DFT results

optB86b-vdW on r2SCAN geometries predicts that Na diffusing by the vacancy mechanism in ScAl (Pm$\bar{3}$m, No. 221) (substitutional on the Sc site, paired with a Sc vacancy, chemical potentials limited by the elemental phases or spontaneous vacancy formation, competing compounds neglected) (remark: the same calculation in r2SCAN missed its lab check; the whole cell distorts, so it may depend on the cell's size; an upper bound; diffusion in real samples may be far faster) has an activation energy of diffusion with equilibrium vacancies, Sc-rich of 2.78 eV and an activation energy of diffusion with equilibrium vacancies, Al-rich of 1.82 eV.

DFT (r2SCAN) gives Au diffusing by the vacancy mechanism in ZrC (zirconium carbide) (Fm$\bar{3}$m, No. 225) (substitutional on the Zr site, paired with a Zr vacancy, chemical potentials limited by the elemental phases or spontaneous vacancy formation, competing compounds neglected) (remark: this method missed its lab check; an upper bound; a lower path may be missing; diffusion in real samples may be far faster) an activation energy of diffusion with equilibrium vacancies, Zr-rich of 9.50 eV and an activation energy of diffusion with equilibrium vacancies, C-rich of 8.35 eV.